r²SCAN+rVV10 with HSE06 band edges gives Cl vacancy in Hg3Se2Cl2 (I213) (in the growth that favours it most) a formation energy with Fermi level at valence band top (charge +1) of -1.33 eV and a formation energy with Fermi level at valence band top (charge -1) of 2.99 eV.
r²SCAN predicts that a dilute Mg solute on Ti's site in Ti6O (P-31c) (remark: with a chemical potential of -0.03 eV for the replaced atom) has a heat of solution from its element of 0.93 eV.
r²SCAN+rVV10 gives the (101) surface of CsCd4As3 (P4/mmm) (ending in half a plane of Cs over Cd, from the bulk band edges) an ionization energy of 3.6 eV.
r²SCAN gives a random alloy of CuRh2S3Se (Fd-3m) a mixing energy of 8.4 meV/atom, an interaction parameter of 0.079 eV per shared site, a density of 6.04 g/cm³ and a volume above Vegard's law of -0.1 %.